Calculated properties

We ran PBEsol+SOC on a (100)-oriented surface of tetragonal thulium vanadate in I41/amd (3.5 Å thin film) and found that its surface formation energy is 0.62 J/m².

We ran PET-OMat-S (machine-learned potential) on a (100)-oriented surface of tetragonal Fe1 La1 Si3 in I4mm (6.2 Å thin film) and found that its surface formation energy is 1.22 J/m².